Computed values

clean Mo(110), ordered monolayer of the amine C8H19N (R-NH2 → RNH2*, R = octyl), surface density 3.58 molecules per nm², 1 in each cell; optB88-vdW on rev-vdW-DF2 geometries (remark: not checked against measurements); reaction energy per molecule (from the uncoated surface and the gas, negative if favourable) -2.00 eV
bare Cu(111), ordered monolayer of the phosphonic acid C10H6F17O3P (R-PO(OH)2 → RPO3* + H2, R = 1H,1H,2H,2H-perfluorodecyl), 2.6 molecules per nm², 1 per cell; optB88-vdW on rev-vdW-DF2 geometries (remark: not checked against measurements); reaction energy per molecule (from the uncoated surface and the gas, negative if favourable) -1.63 eV
pristine Cu2O(111), ordered monolayer of the phosphonic acid C11H25O3P (R-PO(OH)2 → RPO3H* + H*, R = undecyl, H* on a surface anion), surface density 3.23 molecules per nm², 1 in each cell; optB88-vdW on rev-vdW-DF2 geometries (remark: not checked against measurements; a non-stoichiometric surface may be more stable; includes a rearrangement of the surface); reaction energy per molecule (from the uncoated surface and the gas, negative if favourable) -3.47 eV
OH-terminated α-cristobalite SiO2(101) (single silanols, 4.9 nm⁻²), ordered monolayer of the aminosilane C10H16F9NSi (O-H* + R-SiMe2(NMe2) → O-SiMe2R* + HNMe2, R = 1H,1H,2H,2H-perfluorohexyl), surface density 2.45 molecules per nm², 2 in each cell; r²SCAN+rVV10 on rev-vdW-DF2 geometries (remark: not checked against measurements); reaction energy per molecule (from the uncoated surface and the gas, negative if favourable) -1.21 eV
clean monoclinic HfO2(001), ordered monolayer of the alcohol C4H10O (R-OH → RO* + H*, R = butyl, H* on a surface anion), surface density 3.79 molecules per nm², 1 in each cell; BEEF-vdW on rev-vdW-DF2 geometries (remark: not checked against measurements); reaction energy per molecule (from the uncoated surface and the gas, negative if favourable) -1.68 eV
bare Co(0001), ordered monolayer of the alkyne C10H18 (R-C≡CH → RCC* + ½ H2, R = octyl), 3.81 molecules per nm², 1 per cell; BEEF-vdW on rev-vdW-DF2 geometries (remark: not checked against measurements); reaction energy per molecule (from the uncoated surface and the gas, negative if favourable) -1.75 eV; work function of the uncoated surface 5.14 eV
clean Ru(0001), ordered monolayer of the carboxylic acid C11H5F17O2 (R-COOH → RCOO* + ½ H2, R = 1H,1H,2H,2H-perfluorodecyl), surface density 2.65 molecules per nm², 1 in each cell; BEEF-vdW on rev-vdW-DF2 geometries (remark: not checked against measurements); reaction energy per molecule (from the uncoated surface and the gas, negative if favourable) -1.89 eV; work function of the uncoated surface 5.24 eV
α-Al2O3 (surface orientation (0001), no adsorbates), ordered monolayer of the thiol C11H24S (R-SH → RS* + H*, R = undecyl, H* on a surface anion), surface density 5.11 molecules per nm², 1 in each cell; rev-vdW-DF2 (remark: not checked against measurements); reaction energy per molecule (from the uncoated surface and the gas, negative if favourable) -2.22 eV; reaction energy per area (from the uncoated surface and the gas, negative if favourable) -11.3 eV/nm²
clean Pt(111), ordered monolayer of the thiol C18H38S (R-SH → RS* + ½ H2, R = octadecyl), surface density 5 molecules per nm², 1 in each cell; r²SCAN+rVV10 on rev-vdW-DF2 geometries (remark: not checked against measurements); reaction energy per molecule (from the uncoated surface and the gas, negative if favourable) -2.99 eV; work function of the uncoated surface 5.84 eV
clean Ag(111), ordered monolayer of the thiol C6H6S (R-SH → RS* + ½ H2, R = phenyl), surface density 4.63 molecules per nm², 2 in each cell; BEEF-vdW on rev-vdW-DF2 geometries (remark: not checked against measurements; without the metal adatoms that real thiolates bind); reaction energy per molecule (from the uncoated surface and the gas, negative if favourable) -0.52 eV
β-Si3N4(0001) substrate with 6.0 OH sites/nm² and 6.0 NH sites/nm², ordered monolayer of the silanetriol C10H7F17O3Si (O-H* + R-Si(OH)3 → O-Si(OH)2R* + H2O, R = 1H,1H,2H,2H-perfluorodecyl), surface density 2 molecules per nm², 1 in each cell; BEEF-vdW on rev-vdW-DF2 geometries (remark: not checked against measurements; the silanes aren't cross-linked); reaction energy per molecule (from the uncoated surface and the gas, negative if favourable) -1.31 eV
bare Ta(110), ordered monolayer of the phosphonic acid C6H7O3P (R-PO(OH)2 → RPO3H* + ½ H2, R = phenyl), 3.72 molecules per nm², 2 per cell; BEEF-vdW on rev-vdW-DF2 geometries (remark: not checked against measurements); reaction energy per molecule (from the uncoated surface and the gas, negative if favourable) -2.83 eV; work function of the uncoated surface 5.00 eV
pristine AlN(10-10), ordered monolayer of the thiol C18H38S (R-SH → RS* + H*, R = octadecyl, H* on a surface anion), surface density 4.32 molecules per nm², 2 in each cell; optB88-vdW on rev-vdW-DF2 geometries (remark: not checked against measurements); reaction energy per molecule (from the uncoated surface and the gas, negative if favourable) -5.07 eV
clean W(110), ordered monolayer of the phosphonic acid C12H11O3P (R-PO(OH)2 → RPO3H* + ½ H2, R = biphenyl-4-yl), surface density 4.72 molecules per nm², 2 in each cell; optB88-vdW on rev-vdW-DF2 geometries (remark: not checked against measurements); reaction energy per molecule (from the uncoated surface and the gas, negative if favourable) -3.95 eV
clean Au(111), ordered monolayer of the thiol C6HF5S (R-SH → RS* + ½ H2, R = pentafluorophenyl), surface density 3.92 molecules per nm², 2 in each cell; r²SCAN+rVV10 on rev-vdW-DF2 geometries (remark: not checked against measurements; without the metal adatoms that real thiolates bind; without the herringbone reconstruction); reaction energy per molecule (from the uncoated surface and the gas, negative if favourable) -0.87 eV
adsorbate-free anatase TiO2(101), ordered monolayer of the phosphonic acid C12H11O3P (R-PO(OH)2 → RPO3H* + H*, R = biphenyl-4-yl, H* on a surface anion), surface density 3.45 molecules per nm², 2 in each cell; BEEF-vdW on rev-vdW-DF2 geometries (remark: not checked against measurements); reaction energy per molecule (from the uncoated surface and the gas, negative if favourable) -2.18 eV
bare TiN(100), ordered monolayer of the phosphonic acid C12H27O3P (R-PO(OH)2 → RPO3H* + ½ H2, R = dodecyl), 4.48 molecules per nm², 2 per cell; rev-vdW-DF2 (remark: not checked against measurements); reaction energy per molecule (from the uncoated surface and the gas, negative if favourable) -4.01 eV; reaction energy per area (from the uncoated surface and the gas, negative if favourable) -18.0 eV/nm²; work function of the uncoated surface 3.19 eV
Si(100)-(2×1), with one H on each dimer atom, ordered monolayer of the alkene C8H3F5 (Si-H* + R-CH=CH2 → Si-CH2CH2R*, R = pentafluorophenyl), 3.38 molecules per nm², 2 per cell; rev-vdW-DF2 (remark: not checked against measurements); reaction energy per molecule (from the uncoated surface and the gas, negative if favourable) -1.76 eV; reaction energy per area (from the uncoated surface and the gas, negative if favourable) -6.0 eV/nm²
clean monoclinic ZrO2(-111), ordered monolayer of the thiol C18H38S (R-SH → RS* + H*, R = octadecyl, H* on a surface anion), surface density 4.51 molecules per nm², 2 in each cell; rev-vdW-DF2 (remark: not checked against measurements; protons moved, so the layer isn't quite the equation's product); reaction energy per molecule (from the uncoated surface and the gas, negative if favourable) -2.53 eV; reaction energy per area (from the uncoated surface and the gas, negative if favourable) -11.4 eV/nm²
4H-SiC(0001), with one OH on each top Si atom, ordered monolayer of the aminosilane C22H49NSi (O-H* + R-SiMe2(NMe2) → O-SiMe2R* + HNMe2, R = octadecyl), 2.04 molecules per nm², 1 per cell; BEEF-vdW on rev-vdW-DF2 geometries (remark: not checked against measurements; on the hexagonally stacked one of this polytype's two terraces); reaction energy per molecule (from the uncoated surface and the gas, negative if favourable) -1.22 eV
bare rutile SnO2(110), ordered monolayer of the thiol C18H38S (R-SH → RS* + H*, R = octadecyl, H* on a surface anion), surface density 4.66 molecules per nm², 2 in each cell; optB88-vdW on rev-vdW-DF2 geometries (remark: not checked against measurements; sensitive to the slab's thickness; the slab's gap closes, so charge may pass between its sides); reaction energy per molecule (from the uncoated surface and the gas, negative if favourable) -3.35 eV